According to r2SCAN, Bi substituting for Ge in LaCo2Ge2 (I4/mmm) (25% Bi) has an electronic DOS in a window of about ±0.4 eV centered on the Fermi energy of 0.702 states/eV per atom, a spin polarisation near the Fermi level of -30.59 %, a M_tot per cell of 4.532 μ_B and a maximum atom-resolved spin moment of 1.175 μ_B.

According to PBE+D3(BJ), hexagonal HfSSe (P-6m2, No. 187) (remark: doubtful: the average over energy may be far from the value at the Fermi level itself, and can even change the other way) has an electronic DOS in a window of about ±0.4 eV centered on the Fermi energy of 0.223 states/eV per atom.

According to PBE, A15 triniobium aluminide has an electronic DOS in a window of about ±0.4 eV centered on the Fermi energy of 1.317 states/eV per atom.

At the GFN1-xTB (tight binding) level, the neutral Cu_i defect in monoclinic CGe3Si4 (Cm, No. 8) (32-atom supercell) shows an electronic DOS in a window of about ±0.4 eV centered on the Fermi energy of 0.135 states/eV per atom.

At the LDA level, the neutral Si_W defect (next to 2 Ge and 8 Si) in orthorhombic ordered WSi1.5Ge0.5 (Amm2, No. 38) (36-atom supercell) shows an electronic DOS in a window of about ±0.4 eV centered on the Fermi energy of 0.241 states/eV per atom.

According to r²SCAN+D4, rhombohedral InTl (R-3m, No. 166) has an electronic DOS in a window of about ±0.4 eV centered on the Fermi energy of 0.466 states/eV per atom.

At the r2SCAN level, monoclinic C6MoSi2Ti3 (C2, No. 5) shows an electronic DOS in a window of about ±0.4 eV centered on the Fermi energy of 0.433 states/eV per atom.

At the PBE level, a vanadium-on-Ta substitution in trigonal C2Nb2TaTi (P3m1, No. 156) (substituted fraction x = 1/4) shows an electronic DOS in a window of about ±0.4 eV centered on the Fermi energy of 0.613 states/eV per atom.